First-principles data

| formula | symmetry | case | method | result | experimental value |
|---|---|---|---|---|---|
| CaZn3Ga2 | P6/mmm, No. 191 | - | DFT-r2SCAN | formation energy from the elements -0.23 eV/atom | - |
| Cs3RbAgI3 | R-3m | - | r²SCAN+rVV10 | average volume per atom 44.6 Å³/atom | - |
| MnSbO4 | I4_1md, No. 109 | - | r²SCAN+rVV10 | formation energy from the elements -1.85 eV/atom | - |
| PbPdF8 | P-1, No. 2 | - | the Bethe-Salpeter equation (on r²SCAN's bands) | BSE binding energy of the lowest singlet exciton 2.669 eV; energy of the first bright exciton relative to the lowest singlet exciton 1888 meV; total oscillator strength f_tot of the first bright exciton 0.23 per nm³; singlet–triplet energy gap ΔE_ST 474.1 meV | - |
| mixed-valence perovskite CsAuBr3 | - | - | PBE0 | calculated min. direct gap 2.22 eV; D_calc 5.09 g cm⁻³ | optical gap 1.6 eV (distorted perovskite, optical reflectivity) |
| Cs2NiP2 | Cmcm, No. 63 | temperature: 300 | Boltzmann equation in PET-MAD, on a structure that the potential relaxed and DFT didn't | average lattice thermal conductivity at 300 K from the Boltzmann transport equation with a machine-learned potential 0.92 W/(m·K); maximum directional lattice thermal conductivity κ_lat at T = 300 K (BTE with MLIP force constants) 1.38 W/(m·K); min. principal κ_L (300 K, BTE, MLIP) 0.57 W/(m·K); ratio of maximum to minimum directional lattice thermal conductivity at 300 K from the Boltzmann transport equation with a machine learning interatomic potential 2.43; isotropic average of κ_l at 300 K in the absence of isotopic disorder (MLFF-based Boltzmann transport calculation) 0.93 W/(m·K); phonon ⟨Γ/ω⟩ at 300 K (MLIP, BTE) 3.4 % | - |
| Sr4NiPtCu2 | P-6m2, No. 187 | - | anisotropic Eliashberg theory in r²SCAN | anisotropic Eliashberg T_c (r2SCAN) 0.0 K | - |
| HgV2O6 | C2/m, No. 12 | - | DFT-r2SCAN | static dielectric constant ε_0 12.9 | - |